Calculations on the O atom (of those within 4 Å) whose 1s level changes most at interstitial H (charge -1) in amorphous In-Ga-Zn-O (In:Ga:Zn = 4:2:3) with r²SCAN ΔSCF (remark: not checked against measurements; a learned potential made the glass; some sites include a lasting rearrangement of the glass; most sites probably have a lower form) yield a scatter (1σ) of the core-level O 1s binding-energy shift (over 24 sites) of 0.44 eV.
Calculations on the O atom (of those within 4 Å) whose 1s level changes most at an O vacancy (charge +2) in amorphous indium-gallium oxide (1:5 In:Ga) with HSE06 ΔSCF on r²SCAN geometries (remark: not checked against measurements; a learned potential made the glass; some sites aren't minima in HSE06; most sites include a lasting rearrangement of the glass) yield a scatter (1σ) of the core-level O 1s binding-energy shift (over 38 sites) of 0.66 eV.